{"compound": "OH-terminated α-cristobalite SiO2(101), 4.9 single SiOH/nm²", "system": "reaction O-SiMe3* + N2O → O-SiMe2(OMe)* + N2 (oxidant's insertion; following O-H* + SiMe3(NMe2) → O-SiMe3* + HNMe2; the grafted Si is bonded to one O of the surface), 1.63 nm² surface cell", "method": "transition-state theory on r2SCAN+rVV10", "remark": "not checked against measurements", "log10 k (s⁻¹) for barrier crossing from the adsorbed state, 300 °C": -11.1, "log10 k (s⁻¹) for barrier crossing from the adsorbed state, 400 °C": -7.6}
{"compound": "H-covered Si(001)-2×1, strained by +1.5% in its plane", "system": "reaction Ge2H6(g) + H* → GeH3* + GeH4(g) (exchange with a surface group; the molecule's Ge atom gives one of its own H atoms to the leaving group, and takes the surface's) at a surface Si atom, 2.44 nm² cell", "method": "transition-state theory on ωB97M-V//r2SCAN+rVV10", "remark": "not checked against measurements", "log10 k (s⁻¹) for barrier crossing from the adsorbed state, 800 °C": 5.5, "log10 k (s⁻¹) for barrier crossing from the adsorbed state, 1000 °C": 6.8}
{"compound": "otherwise clean Si0.5Ge0.5(001)-2×1, strained to the lattice of Si (−2.0%)", "system": "reaction SiCl3* → SiCl2* + Cl* (decomposition of an adsorbed fragment; the group's Cl moves to a surface Si atom that is two bonds from its site, and its Si atom bonds to a surface Ge atom that is two bonds from its site) at the two atoms of one dimer (Si-SiCl3 and Si-Cl), 2.36 nm² cell", "method": "transition-state theory on rev-vdW-DF2//r2SCAN+rVV10", "remark": "r2SCAN+rVV10 missed its lab check on barriers; a state with two lone dangling bonds may have a lower, spin-polarized form; one random arrangement of the alloy; the reference surface relaxed to a lower form", "lg(k/s⁻¹) at 400 °C": 8.3, "lg(k/s⁻¹) at 600 °C": 9.4, "lg(k/s⁻¹) at 800 °C": 10.1, "lg(k/s⁻¹) at 1000 °C": 10.6}
{"compound": "Mo(110) with a terrace Cl coverage of 5.4 nm⁻²", "system": "etch step *MoOCl + *Cl → MoOCl2(g) (the Mo is an adatom, and takes Cl from the terrace), 1.12 nm² surface cell", "method": "transition-state theory on rev-vdW-DF2//r2SCAN+rVV10", "remark": "not checked against measurements; the products lie above the transition state", "log10[k(25 °C)/s⁻¹] for crossing the barrier": 8.8, "log10[k(250 °C)/s⁻¹] for crossing the barrier": 10.6, "log10[k(600 °C)/s⁻¹] for crossing the barrier": 11.6}
{"compound": "AlN(0001) with 0.75 ML NH2 and 0.25 ML NH3 on the top-layer Al sites", "system": "etch step *Al + *NH2 + HF(g) + NH3(g) → *Al-F + NH3(g) + NH3(g) (HF turning NH2 into NH3, with NH3 as the proton's relay), 1.00 nm² surface cell", "method": "transition-state theory on RPBE//r2SCAN+rVV10", "remark": "not checked against measurements; the polar slab has an unscreened field", "log₁₀ of the surface reaction rate constant k (s⁻¹) from the adsorbed state at 25 °C": -22.5, "log₁₀ of the surface reaction rate constant k (s⁻¹) from the adsorbed state at 250 °C": -7.8, "log₁₀ of the surface reaction rate constant k (s⁻¹) from the adsorbed state at 600 °C": 0.0}
{"compound": "Ge(111):H (1 H per top Ge)", "system": "etch step (*Ge)3GeH + H2O(g) + H2O(g) → (*Ge)2GeH(OH) + *GeH + H2O(g) (H2O breaking the Ge-Ge back bond, with a second H2O as the proton's relay), 1.25 nm² surface cell", "method": "transition-state theory on HSE06-D3(BJ)//r2SCAN+rVV10 with a ωB97M-V cluster correction", "remark": "r2SCAN+rVV10 missed its lab check on barriers", "log₁₀ of the surface reaction rate constant k (s⁻¹) from the adsorbed state at 25 °C": -36.2, "log₁₀ of the surface reaction rate constant k (s⁻¹) from the adsorbed state at 250 °C": -16.6, "log₁₀ of the surface reaction rate constant k (s⁻¹) from the adsorbed state at 600 °C": -6.2}
{"compound": "otherwise H-covered 4H-SiC(11-20)", "system": "reaction C3H8(g) → CH(CH3)2* + H* (dissociative adsorption; CH(CH3)2 goes to the Si atom and H to the C atom) at two bonded surface atoms (bare Si and bare C), 1.07 nm² cell", "method": "transition-state theory on HSE06-D3(BJ)//r2SCAN+rVV10", "remark": "r2SCAN+rVV10 missed its lab check on barriers; a lower path may exist", "log10 k (s⁻¹) for barrier crossing from the adsorbed state, 1100 °C": 8.7, "log10 k (s⁻¹) for barrier crossing from the adsorbed state, 1350 °C": 9.4, "log10 k (s⁻¹) for barrier crossing from the adsorbed state, 1600 °C": 9.9}